First-principles data

| formula | method | shortest Ru_ads–Ru_surf distance [Å] | smallest bond length between O of the adsorbate and Ru of the surface [Å] | longest C–C bond in the adsorbed species [Å] | max. Ru-C bond length (adsorbate) [Å] | d(Ru–O) in the adsorbate [Å] |
|---|---|---|---|---|---|---|
| RuO(EtCp) adsorbed on Ru(10-11) | rev-vdW-DF2 | 2.61 | 2.04 | 1.53 | 2.28 | 2.06 |